First-principles data

crystal, space group, system, theory, remark, E_form [eV atom⁻¹], experimental value
InPO3, R32, -, DFT (PBE), -, -0.95, -
CdCuO2, "R3m, rhombohedral", -, SevenNet-l3i5 (machine-learned potential), -, -0.63, -
Hf2S10SnZr2, "R-3m, rhombohedral", -, MACE-MPA-0 (machine-learned potential), -, -1.07, -
Ag2Hf2O5, P4/mmm, -, revTPSS, doubtful: it includes the strain energy of another functional's geometry, -2.05, -
SnO, Cmce, -, rVV10, -, -1.32, "SnO (romarchite, P4/nmm): formation enthalpy -285.9 kJ/mol, or -1.4818 eV/atom"
CaHf2O6Pb, "P4/mmm, tetragonal", -, DFT (PBE), doubtful, -2.82, -
Co3Fe2Ni3, "Pmc21, orthorhombic", -, DFT (PBEsol), -, -0.04, -
MgSb2Si, "P4/mmm, tetragonal", -, DFT (PBEsol), -, 0.16, -
NbO4V, "Cmmm, orthorhombic", -, r2SCAN meta-GGA, -, -2.78, -
CuIn2PS2, "I-4m2, tetragonal", -, LAK, doubtful: it includes the strain energy of another functional's geometry, -0.64, -
Ta2VSi3C6, P3m1, -, DFT (PBE), -, 0.01, -
Ag2AuIrLu4, "R-3m, rhombohedral", -, DFT (PBEsol), -, -0.68, -
CuCl2, P4/mmm, -, PET-OMat-S (machine-learned potential), doubtful: it includes the strain energy of another functional's geometry, -0.48, CuCl2 (C2/m): formation enthalpy -220.1 kJ/mol (298 K)
Cu6MgO7, "C2/m, monoclinic", -, r2SCAN meta-GGA, doubtful: it includes the strain energy of another functional's geometry, -0.95, -
HfO6Pb2Sn, "P4/m, tetragonal", -, DFT-LDA, doubtful: it includes the strain energy of another functional's geometry, -2.37, -
Co3Mo2Ni3, "P4mm, tetragonal", -, DFT (PBE), -, 0.01, -
ordered PdIn1.5Al0.5, "Cmmm, orthorhombic", -, AM05, -, -0.39, -
ordered W0.5Mo0.5N, "Cc, monoclinic", -, DFT (PBEsol), -, -0.52, -
wurtzite tin carbide, "P63mc, hexagonal", -, PET-OMAD-S (machine-learned potential), -, 0.75, -
Na2CoFeF6, C2/m, -, DFT (PBE), -, -2.18, -
Cu2GaInO4, "P-3m1, trigonal", -, DFT (PBE), -, -1.19, -
CHfNTa, "P3m1, trigonal", -, LAK, doubtful: it includes the strain energy of another functional's geometry, -1.13, -
NbS4Sn, "P-6m2, hexagonal", -, optB88-vdW, -, -0.70, -
wurtzite MnO, P63mc, spins ferromagnetic, DFT (PBEsol), doubtful, -1.17, "MnO (rock-salt, Fm-3m): formation enthalpy -384.8 kJ/mol (298 K)"
AgCuIn, "P3m1, trigonal", -, DFT-LDA, doubtful: it includes the strain energy of another functional's geometry, 0.13, -
Cd2Hg5S7, "R3m, rhombohedral", -, DFT (PBEsol), -, -0.30, -
HfZr2CN2, Immm, -, DFT (PBEsol), doubtful: it includes the strain energy of another functional's geometry, -1.68, -
ordered Sn0.625Ge0.375, "Cm, monoclinic", -, DFT (PBEsol), -, 0.05, -
HfO6Pb2Ti, "P4mm, tetragonal", -, MS2, doubtful: it includes the strain energy of another functional's geometry, -2.43, -
ordered Hg0.5Zn0.5Se, "P3m1, trigonal", -, DFT-LDA, -, -0.39, -
As3GaIn4Sb2, "R3m, rhombohedral", -, DFT (PBEsol), -, -0.14, -
AlGaO6Sc2, "Cm, monoclinic", -, r2SCAN meta-GGA, doubtful: it includes the strain energy of another functional's geometry, -3.19, -